Simulation summary

crystal; theory; lower principal misfit strain (positive if stretched) (against its own bcc (110)) [%]; higher principal misfit strain (positive if stretched) (against its own bcc (110)) [%]; biaxial misfit strain (positive if stretched) (against fcc (111) at the same volume per atom) [%]
pseudomorphic Ta on a MoS2 monolayer; r2SCAN+rVV10; -3.7; 17.9; 8.1